## BaTaO3 (space group Pm-3m), -1% biaxial strain in the (111) plane
MACE-MPA-0 (machine-learned potential) results
strain energy E_s: 2.084 meV atom⁻¹
mean in-plane normal stress in the tension-positive convention: -2.382 GPa

## RuNiGeSi (space group Pm), -2% biaxial strain in the (001) plane
MACE-MPA-0 (machine-learned potential) results
strain energy E_s: 9.175 meV atom⁻¹
mean in-plane normal stress in the tension-positive convention: -5.502 GPa

## In2Ga2P3As (space group R3m), +2% uniaxial strain along [0001]
LDA results
strain energy E_s: 3.676 meV atom⁻¹
uniaxial stress (tension positive): 2.563 GPa

## TiMo (space group Cmmm), +0.5% biaxial strain in the (001) plane
PET-OMat-S (machine-learned potential) results
strain energy E_s: 0.509 meV atom⁻¹
mean in-plane normal stress in the tension-positive convention: 1.009 GPa

## InGa7Se4S4 (space group Cm), +2% uniaxial strain along [010]
PBE+D3 results
strain energy E_s: 2.290 meV atom⁻¹
uniaxial stress (tension positive): 1.522 GPa

## PbSi3C4 (space group P3m1), +1.5% uniaxial strain along [11-20], other dimensions held
GGA-PBEsol results
strain energy E_s: 3.015 meV atom⁻¹
uniaxial stress (tension positive): 5.360 GPa

## Sn4Se5S3 (space group Cm), +1% biaxial strain in the (010) plane
r²SCAN results
strain energy E_s: 1.212 meV atom⁻¹
mean in-plane normal stress in the tension-positive convention: 0.820 GPa

## TiNbVN3 (space group Imm2), +4.5% biaxial strain in the (100) plane, other dimensions held
MACE-MPA-0 (machine-learned potential) results
strain energy E_s: 61.38 meV atom⁻¹
mean in-plane normal stress in the tension-positive convention: 20.03 GPa

## Zr3GeO8 (space group Pmmm), +1% uniaxial strain along [010]
PET-MAD-S 1.6+D3(BJ) (machine-learned potential) results
strain energy E_s: 1.358 meV atom⁻¹
uniaxial stress (tension positive): 3.582 GPa

## Ga2PAs (space group Pm), +2.4% biaxial strain in the (010) plane
GFN1-xTB (tight binding) results
strain energy E_s: 10.15 meV atom⁻¹
mean in-plane normal stress in the tension-positive convention: 2.865 GPa

## WMo3Se8 (space group P-6m2), +1% uniaxial strain along [1-100]
PBE+D3(BJ) results
strain energy E_s: 1.081 meV atom⁻¹
uniaxial stress (tension positive): 1.740 GPa

## titanium orthosilicate (space group Cmmm), -0.75% biaxial strain in the (001) plane
PET-MAD-S 1.6+D3(BJ) (machine-learned potential) results
strain energy E_s: 1.489 meV atom⁻¹
mean in-plane normal stress in the tension-positive convention: -3.610 GPa

## silicon dicarbide (space group P-3m1), +1% biaxial strain in the (0001) plane, other dimensions held
PET-OMAD-S (machine-learned potential) results
strain energy E_s: 3.108 meV atom⁻¹
mean in-plane normal stress in the tension-positive convention: 5.460 GPa

## InGa5As5Sb (space group P3m1), +2.4% biaxial strain in the (0001) plane, other dimensions held
GFN1-xTB (tight binding) results
strain energy E_s: 11.58 meV atom⁻¹
mean in-plane normal stress in the tension-positive convention: 2.909 GPa

## Ba3Al2Sn2 (space group Immm), +2.4% biaxial strain in the (001) plane, other dimensions held
PET-OMat-S (machine-learned potential) results
strain energy E_s: 8.706 meV atom⁻¹
mean in-plane normal stress in the tension-positive convention: 1.545 GPa

## Au3Ag2Sn (space group C2/m), -2.4% biaxial strain in the (001) plane
MACE-MPA-0 (machine-learned potential) results
strain energy E_s: 9.287 meV atom⁻¹
mean in-plane normal stress in the tension-positive convention: -3.392 GPa

## MgZnO2 (space group R-3m), +2.4% biaxial strain in the (0001) plane
CHGNet 0.3.0 (machine-learned potential) results
strain energy E_s: 9.489 meV atom⁻¹
mean in-plane normal stress in the tension-positive convention: 6.136 GPa

## ZrTiSn2S8 (space group C2/m), -3.6% biaxial strain in the (001) plane
PET-OMAD-S (machine-learned potential) results
strain energy E_s: 19.27 meV atom⁻¹
mean in-plane normal stress in the tension-positive convention: -4.233 GPa

## SiGe (space group P-6m2), -0.5% biaxial strain in the (10-10) plane
MACE-MPA-0 (machine-learned potential) results
strain energy E_s: 0.570 meV atom⁻¹
mean in-plane normal stress in the tension-positive convention: -0.851 GPa

## Ti2TaWCo8 (space group R3m), +2% biaxial strain in the (0001) plane, other dimensions held
EAM (force field) results
strain energy E_s: 12.96 meV atom⁻¹
mean in-plane normal stress in the tension-positive convention: 7.545 GPa

## MnFeNi6 (space group P4/mmm), +2% biaxial strain in the (001) plane
MACE-MPA-0 (machine-learned potential) results
strain energy E_s: 6.900 meV atom⁻¹
mean in-plane normal stress in the tension-positive convention: 4.637 GPa

## Y2Sc2AlIn3N8 (space group P2), +0.75% uniaxial strain along [001]
GGA-PBE results
strain energy E_s: 0.601 meV atom⁻¹
uniaxial stress (tension positive): 2.015 GPa

## AlZr2NbO8 (space group I-4), -2% uniaxial strain along [001]
CHGNet 0.3.0 (machine-learned potential) results
strain energy E_s: 3.071 meV atom⁻¹
uniaxial stress (tension positive): -4.400 GPa

## RbO4Cl (space group F-43m), -1.2% biaxial strain in the (001) plane
GGA-PBE results
strain energy E_s: 0.539 meV atom⁻¹
mean in-plane normal stress in the tension-positive convention: -0.272 GPa